Crystal  Case  Theory  Remark  Net Ru growth per cycle (300 °C) [atoms/nm²]
thermal ALD of ruthenium on Ru(10-11) with ruthenocene as the precursor and O$_{3}$ as the co-reactant  doses: 10 Pa for 2 s then 100 Pa for 10 s, with 5 s purges  a mean-field microkinetic model on RPBE//rev-vdW-DF2 (worse than guessing on published processes)  this model missed its lab check; the model has no sink for the precursor's carbon, so any that stays limits growth; saturation is unsure, as dense layers rebuild the surface; etching; that may be false, as this functional puts deposition too far uphill  -0.25